Computed values

ytterbium nickel phosphide (YbNi$_{2}$P$_{2}$) in I4/mmm, No. 139, (100) slab, 7.7 Å film by GGA-PBEsol → vacuum work function 4.03 eV